formula; case; method; remark; algebraically smallest eigenvalue of Pij, the elastic dipole tensor, in the 0 charge state (positive if the crystal expands) [eV]; middle principal value of the elastic dipole tensor Pij at q = 0 (positive = expands the crystal) [eV]; P1 in the 0 charge state (elastic dipole principal values ordered P1 ≥ P2 ≥ P3, positive for dilatation of the crystal) [eV]
diamond cubic silicon; Co at an interstitial site, in the lowest form on its migration path; DFT-PBEsol; "a rival form or path lies close; the same calculation in r2SCAN missed its lab check"; -2.0; -0.9; -0.9